Computed values

We ran PBE0-D3(BJ) on gaseous SiF3(Me-amd) (Me-amd: N,N'-dimethylacetamidinato) and found that its shortest Si-F distance (centre to ligand) is 1.597 Å, its longest Si-F distance (centre to ligand) is 1.618 Å, its shortest Si-N distance (centre to ligand) is 1.788 Å, its longest Si-N distance (centre to ligand) is 1.984 Å, its intrinsic atomic orbital charge on the central Si is 1.92 e and its Bader charge on the central Si is 3.29 e.
We ran ωB97X-D3(BJ) on gaseous SiF3(OSiMe3)⁺ (doublet, cation of: trifluoro(trimethylsiloxy)silane) and found that its shortest Si-F distance (center to ligand) is 1.561 Å, its longest Si-F distance (center to ligand) is 1.575 Å, its Si-O distance (center to ligand) is 1.632 Å, its smallest F-Si-F angle (at the central atom) is 110 degrees, its largest F-Si-F angle (at the central atom) is 112 degrees and its smallest F-Si-O angle (at the central atom) is 106 degrees.
When gaseous SiF2(OiPr) (name: difluoro(isopropoxo)silicon) is calculated with ωB97X-D3(BJ), the shortest Si-F distance (center to ligand) is 1.593 Å, the longest Si-F distance (center to ligand) is 1.603 Å, the Si-O distance is 1.621 Å, the F-Si-F angle is 107 degrees, the smallest F-Si-O angle is 107 degrees and the largest F-Si-O angle is 110 degrees.